First-principles data

Crystal & Space group & Case & measured & Theory & Remark & Result \\
\hline
ordered Sn$_{0.5}$Ge$_{0.5}$Sb$_2$Se$_4$ & C2/m, monoclinic & freestanding sheet, 1-layer & - & DFT-LDA & - & ionization potential 5.58 eV \\
Y$_4$Mg$_2$Ge$_3$Sb & Amm2, orthorhombic & - & - & PET-MAD-S 1.6 (machine-learned potential) & - & bulk modulus 65 GPa \\
TiHf$_2$CN$_2$ & P3m1, trigonal & Ge$_\text{C}$, sublattice concentration 1/4 & - & r2SCAN meta-GGA & - & density of states within about 0.4 eV of the Fermi level 0.285 states/eV per atom \\
TaZrHfN$_3$ & C2, monoclinic & - & - & GGA-PBEsol & - & lattice constant a 5.467 Å; lattice constant b 9.505 Å; lattice constant c 3.162 Å; density 12.20 g/cm³; mean distance to the nearest neighbour 2.214 Å; mean distance from Ta to its 6 nearest neighbours 2.230 Å \\
Pt$_3$SSe$_5$ & - & Sb$_\text{S}$ in a sheet, sublattice concentration 1/4 & - & DFT-LDA & - & net spin moment of the cell 0.999 μB; largest spin moment on one atom 0.124 μB \\
chalcopyrite Ga$_{0.5}$Al$_{0.5}$P(110) surface & - & 5.8 Å thick film & - & GGA-PBEsol & - & mean distance to the nearest neighbour 2.338 Å; distance between the film's outermost nuclei 4.261 Å; shortest distance between two atoms 2.317 Å \\
Ruddlesden–Popper caesium tetrachlorocadmate(100) surface & - & 13.4 Å thick film & - & HSE06 hybrid DFT & - & ionization potential 6.87 eV \\
zinc-blende GaAs & F-43m & neutral As vacancy, 32-atom cell & - & GGA-PBE & doubtful & net spin moment of the cell 0.320 μB; largest spin moment on one atom 0.028 μB \\
SnZrS$_4$ & P2/m, monoclinic & - & - & PBE+D3(BJ) & - & lattice constant a 5.714 Å; lattice constant b 3.639 Å; lattice constant c 6.399 Å; density 4.223 g/cm³; mean distance to the nearest neighbour 2.554 Å; β of the conventional cell 91.98 ° \\
MoWC(001) surface & P2$_1$/c, monoclinic & 6.1 Å thick film & - & GGA-PBE & - & mean distance to the nearest neighbour 2.080 Å; distance between the film's outermost nuclei 4.673 Å; shortest distance between two atoms 2.047 Å \\
MgZnO2 & P3m1 & - & Mg0.5Zn0.5O (alloy): band gap 4.5 eV (film) & HSE06 hybrid DFT & - & calculated widest gap near the Fermi level 3.360 eV; calculated gap between filled and empty levels 3.360 eV \\
ordered Sn$_{0.5}$Ge$_{1.5}$SiN$_4$ & Pm, monoclinic & V$_\text{N}^{0}$ (site 2 of 8), supercell size: 28 atoms & - & GGA-PBE & - & mean outward shift of the defect site's first shell of neighbours -0.140 Å; largest shift of a host atom 0.461 Å \\
PtVTi$_2$ & Fm$\bar{3}$m, cubic & v$_\text{Pt}^{0}$, supercell size: 32 atoms, reference: pure elements & - & r2SCAN meta-GGA & - & formation energy 4.03 eV \\
HfPtSi & Pnma & - & - & MACE-MPA-0 (machine-learned potential) & - & formation energy -1.11 eV/atom \\
NiPd$_2$PtSi$_4$ & Pm, monoclinic & - & - & GGA-PBEsol & - & lattice constant a 8.020 Å; lattice constant b 3.487 Å; lattice constant c 8.039 Å \\
europium sulphide(110) surface & Fm$\bar{3}$m, cubic & 6.1 Å thick film & - & GGA-PBEsol & - & surface energy 1.10 J/m2 \\
sodium bismuth disulfide(11$\bar{2}$0) surface & R$\bar{3}$m, rhombohedral & 4.0 Å thick film & - & MACE-MPA-0 (machine-learned potential) & - & surface energy 0.27 J/m2 \\
pseudobrookite iron(III) titanate(001) surface & - & 5.1 Å thick film & - & rigid-ion Morse (force field) & not the ground state & surface energy 2.68 J/m2 \\
In$_3$PAsSb(100) surface & Imm2, orthorhombic & 10.9 Å thick film & - & HSE06 hybrid DFT & - & calculated band gap 1.14 eV \\
rutile zinc(II) fluoride(110) surface & P4$_2$/mnm, tetragonal & 13.6 Å thick film & - & r2SCAN meta-GGA & - & surface energy 0.58 J/m2 \\
Co$_3$Hf$_2$GeSi$_3$ & Amm2, orthorhombic & - & - & rSCAN & doubtful: it includes the strain energy of another functional's geometry & formation energy -0.39 eV/atom \\
pyrochlore Bi2Sn2O7 & Fd-3m & - & Bi2Sn2O7 (phase not stated): optical gap 2.79 eV (powder, direct-transition Tauc plot, UV-vis diffuse reflectance) & PBE0@PBE & - & calculated band gap 4.53 eV \\
Ga$_2$Ta$_3$ & P4/mbm, tetragonal & Pb$_\text{Ga}$, sublattice concentration 1/12 & - & GGA-PBEsol & - & density of states within about 0.4 eV of the Fermi level 0.365 states/eV per atom \\
GeSi$_2$N$_4$ & Pm, monoclinic & Se$_\text{N}$ (site 4 of 8), sublattice concentration 1/16 & - & GGA-PBEsol & doubtful & substitution energy 5.49 eV \\
GeSb$_2$S$_4$ & R3m, rhombohedral & V$_\text{Sb}^{0}$ (site 1 of 2), supercell size: 28 atoms & - & rev-vdW-DF2 & - & mean outward shift of the defect site's first shell of neighbours 0.026 Å; largest shift of a host atom 0.735 Å \\
gallium(III) antimonide & - & slab model of the (10$\bar{1}$0) surface, ≈11-Å-thick layer & - & PBEsol+D3(BJ) & - & electron affinity 3.93 eV \\
MoTiSr$_2$O$_6$ & I4/m, tetragonal & Fe$_\text{Ti}$, sublattice concentration 1/4 & - & GGA-PBEsol & doubtful & net spin moment of the cell 1.653 μB \\
AlTaO4 & P2/c & (001) surface, 4.9 Å film & - & DFT-LDA & - & ionization potential 7.06 eV \\
PdFe & R-3m & - & - & GGA-PBE & - & lattice constant a 2.720 Å; lattice constant c 13.04 Å \\
Sc$_2$InN$_3$(10$\bar{1}$0) surface & P$\bar{3}$m1, trigonal & 8.4 Å thick film & - & GGA-PBE & - & electron affinity 3.46 eV \\
ordered Sn$_{0.5}$Si$_{0.25}$Ge$_{0.25}$Se$_2$ & - & freestanding sheet & - & PW91 & doubtful: it includes the strain energy of another functional's geometry & energy of mixing from SnGeSe4 and SnSiSe4 as such sheets -0.626 meV/atom \\
orthorhombic ZnSb & Pbca & (010) surface, 11.5 Å film & - & GGA-PBEsol & - & ionization potential 4.39 eV \\